| Compound | Symmetry | Functional | Theoretical E$_{gap}$ [eV] |
|---|---|---|---|
| ordered Ba$_{0.5}$Sr$_{0.5}$O | R$\bar{3}$m, rhombohedral | hybrid DFT (HSE06) | 4.00 |